Calculated properties

1. orthorhombic Pb2SnTiS6 (Pmm2): PET-MAD-S 1.6 (machine-learned potential) (remark: doubtful: it includes the strain energy of another functional's geometry) formation energy -0.77 eV per atom